First-principles data

compound	space group	case	theory	remark	result
TiN(001)–amorphous HfO2–TiN(001) junction	-	Ti atom (bonded to 6 N at 2.09 to 2.13 Å; 4.2 Å into the electrode from the electrode's outer plane) in a stack	r2SCAN	one small model of the interface; the stack has a lower, rebuilt form	Ti Bader charge (ground state) 1.85 e
aluminium	Fm-3m	(111) cleavage through a layer of substitutional Ti on Al sites, 1 Ti per 4 primitive in-plane unit cells (planar density 3.63 × 10¹⁴ cm⁻²), electrically neutral cell, cleaved between layers initially 2.30 Å apart, Ti on the relaxed fracture surface	r2SCAN	-	net Bader charge of titanium 0.90 e; shortest Ti-Al interatomic distance 2.727 Å; Ti height above the topmost host atom -0.25 Å
anatase titanium(IV) oxide	I4_1/amd	fluorine-magnesium pair (F(O)–Mg(Ti)), charge -1, atom: Ti with 5 O at 1.83 to 2.03 Å and 1 F at 2.07 Å, 2.1 Å from the defect	r2SCAN	-	net Bader charge on Ti in the ground state 2.31 e; Δq_Bader(Ti) relative to the pristine bulk -0.02 e
Ti on free-standing graphene with an O_4 divacancy (O substituting rim carbons)	-	where the atom settles on the sheet	r2SCAN+rVV10	-	Ti Bader charge 1.40 e; Hirshfeld magnetic moment of Ti 1.99 Bohr magnetons; total magnetization 2.04 Bohr magnetons; nearest-neighbour Ti–O distance 2.04 Å
bare TiSi2 (001) substrate (C54 phase)	-	surface Ti atom (bonded to 6 Si, and to O and N of the adsorbate; 0.1 Å above the adsorbate-free surface's top heavy atom) beside intact adsorbed NO, adsorbed at an areal density of 0.64/nm²	r2SCAN on r2SCAN+rVV10 geometries	the thin slab distorts; the surface is metastable, as it has a lower form; at best metastable, as a reacted form is lower	Ti Bader charge (ground state) 1.46 e; Bader charge on Ti in the core-hole state, including the charge of the hole 1.05 e
bare TiN(100)	-	surface Ti atom (bonded to 5 N, and to C of the adsorbate; level with the adsorbate-free surface's top heavy atom) beside intact adsorbed MeCHO, coverage 0.86 per nm²	r2SCAN on r2SCAN+rVV10 geometries	-	Ti Bader charge (ground state) 1.89 e; Bader charge on Ti in the core-hole state, including the charge of the hole 1.51 e
elemental ruthenium	P6_3/mmc	(0001) cleavage through a layer of substitutional Ti on Ru sites, 1 Ti per 4 primitive in-plane unit cells (planar density 3.95 × 10¹⁴ cm⁻²), electrically neutral cell, cleaved between layers initially 2.13 Å apart, Ti on the relaxed fracture surface	r2SCAN	-	net Bader charge of titanium 1.35 e; shortest Ti-Ru interatomic distance 2.65 Å; Ti height above the topmost host atom 0.08 Å
added Ti atom in a-TaC	-	optimized from starting points in the largest free-volume pockets, avg. over sites	r2SCAN	a learned potential made the glass	net atomic charge of Ti at its resting site from Bader analysis 1.48 e; Bader volume of Ti at its equilibrium site 9.5 Å³; magnetic moment of Ti at rest (not at a saddle point) 0.0 Bohr magnetons; first-neighbour distance of the Ti atom at its local energy minimum 2.07 Å
elemental tantalum	Im-3m	Ti_Ta at the unstable stacking fault along the 1/2[1-11] slip path on (110)	r2SCAN	-	Bader charge on Ti at the site closest to the fault plane 0.98 e; dNN(Ti), site closest to fault plane 2.835 Å; Bader charge on Ti in the bulk-like region far from the fault 1.05 e; dNN(Ti) far from the fault 2.869 Å; relaxation volume far from the fault -0.9 Å³
platinum	Fm-3m	Ti substituting for Pt at an intrinsic stacking fault (ISF) on (111)	r2SCAN	-	Bader charge on Ti at the site closest to the fault plane 1.71 e; dNN(Ti), site closest to fault plane 2.747 Å; Bader charge on Ti in the bulk-like region far from the fault 1.71 e; dNN(Ti) far from the fault 2.734 Å; relaxation volume far from the fault -0.9 Å³
indium monoarsenide	F-43m	Ti substituting for In at an intrinsic stacking fault (ISF) on (111), charge state +1	r2SCAN (VASP)	-	Bader charge on Ti at the site closest to the fault plane 1.5 e; minimum Ti–As separation for the site nearest the fault plane 2.494 Å; off-center displacement of Ti at the site closest to the fault plane 0.01 Å; Bader charge on Ti in the bulk-like region far from the fault 1.5 e; shortest Ti–As bond length far from the fault 2.498 Å; Ti off-site displacement (far from the fault plane) 0.00 Å
HfO2/SiO2 (both amorphous) between (001)-oriented TiN electrodes with O added at an areal density of 1.7 nm⁻²	-	Ti atom (bonded to 1 O at 2.02 Å and 5 N at 2.03 to 2.22 Å; bonded to the added O; in the electrode's outer plane against the amorphous HfO2) at interstitial O (2.0 Å into the amorphous HfO2 from the electrode's outer plane) in a stack	r2SCAN	one small model of the interface; includes a wider rearrangement of the stack; atoms move off their sites	Ti Bader charge (ground state) 1.99 e
Mo	Im-3m	Ti migration by the vacancy mechanism, on Mo's site, paired with a vacancy of Mo	r2SCAN	-	QTAIM charge of Ti in the ground-state configuration 1.21 e; Ti magnetic moment in the lowest-energy configuration 0.0 Bohr magnetons; ΔV_rel (ground state) -6.2 Å³; shortest Ti–Mo interatomic distance in the most stable configuration 2.74 Å
Ir(111) (clean surface)	-	Ti atom (in I2Ti; bonded to 2 I, and to 4 Ir of the surface) of reacted TiI4 (split into I2Ti (on Ir) and 2 × I (on Ir)), adsorbed at an areal density of 0.98/nm²	r2SCAN on r2SCAN+rVV10 geometries	other products may be lower	Ti Bader charge (ground state) 1.46 e; Bader charge on Ti in the core-hole state, including the charge of the hole 1.10 e; ΔN_Bader of the adsorbate (core-hole state minus ground state, overestimates charge transfer) 1.23
2H-tungsten(IV) selenide	-	titanium atom occupying a tungsten lattice site (Ti(W)), 2H polytype, at the measured lattice, charge 0, atom: Ti with 6 Se at 2.52 to 2.53 Å, part of the defect	r2SCAN	the ground state's spin is unsure	net Bader charge on Ti in the ground state 1.50 e
rhodium aluminide	Pm-3m	Ti_Al at the (110) APB, R = 1/2[1-11], after in-plane sliding away from the ideal structure	r2SCAN	-	Bader charge on Ti at the site closest to the fault plane 1.51 e; dNN(Ti), site closest to fault plane 2.516 Å; Bader charge on Ti in the bulk-like region far from the fault 1.54 e; dNN(Ti) far from the fault 2.591 Å; relaxation volume far from the fault 3.3 Å³
columbium	Im-3m	vacancy-mediated migration of titanium, substitutional on the Nb site, paired with V_Nb	r2SCAN	-	QTAIM charge of Ti in the ground-state configuration 0.91 e; Ti magnetic moment in the lowest-energy configuration 0.0 Bohr magnetons; ΔV_rel (ground state) -8.9 Å³; shortest Ti–Nb interatomic distance in the most stable configuration 2.86 Å
single Ti atom on free-standing ML 1T-ZrS2 with a top-bottom S vacancy pair at the shortest possible separation	-	where the atom settles on the sheet	r2SCAN+rVV10	-	Ti Bader charge 1.10 e; Hirshfeld magnetic moment of Ti 0.30 Bohr magnetons; total magnetization 2 Bohr magnetons; nearest-neighbour Ti–S distance 2.31 Å; nearest-neighbour Ti–Zr distance 2.91 Å
tantalum(III) nitride	P-6m2	vacancy-mediated migration of titanium, substitutional on the Ta site, paired with V_Ta	r2SCAN	-	QTAIM charge of Ti in the ground-state configuration 1.62 e; Ti magnetic moment in the lowest-energy configuration 0.08 Bohr magnetons; ΔV_rel (ground state) -5.9 Å³; shortest Ti–N interatomic distance in the most stable configuration 2.19 Å; shortest Ti–Ta interatomic distance in the most stable configuration 2.81 Å
aluminium nitride	P6_3mc	Ti_Al at the (0001) I2 stacking fault, charge state +1	r2SCAN	-	Bader charge on Ti at the site closest to the fault plane 2.04 e; dNN(Ti), site closest to fault plane 1.916 Å; Bader charge on Ti in the bulk-like region far from the fault 2.05 e; dNN(Ti) far from the fault 1.917 Å
boron nitride	F-43m	Ti substituting for B at an intrinsic stacking fault (ISF) on (111), charge state +1	r2SCAN	-	Bader charge on Ti at the site closest to the fault plane 2.01 e; dNN(Ti), site closest to fault plane 1.815 Å; Bader charge on Ti in the bulk-like region far from the fault 1.98 e; dNN(Ti) far from the fault 1.808 Å
one Ti atom on free-standing monolayer 1T-HfS2 with two S vacancies, one in each face and as close as they can be	-	where it lands	r2SCAN+rVV10	-	Ti Bader charge 1.25 e; Hirshfeld magnetic moment of Ti 0.10 Bohr magnetons; total magnetization 0 Bohr magnetons; nearest-neighbour Ti–S distance 2.31 Å; nearest-neighbour Ti–Hf distance 2.99 Å
one Ti atom on free-standing monolayer h-BN with a single B vacancy, at 4% biaxial tension	-	where it lands	r2SCAN+rVV10	-	Ti Bader charge 1.62 e; Hirshfeld magnetic moment of Ti 0.94 Bohr magnetons; total magnetization 1 Bohr magnetons; nearest-neighbour Ti–N distance 1.87 Å
gallium monoarsenide	F-43m	Ti_Ga at the (110) APB, laterally displaced from the ideal structure, net charge +1 e (e > 0)	r2SCAN (VASP)	-	Bader charge on Ti at the site closest to the fault plane 1.4 e; minimum Ti–As separation for the site nearest the fault plane 2.460 Å; off-center displacement of Ti at the site closest to the fault plane 0.20 Å; Bader charge on Ti in the bulk-like region far from the fault 1.5 e; shortest Ti–As bond length far from the fault 2.474 Å; Ti off-site displacement (far from the fault plane) 0.01 Å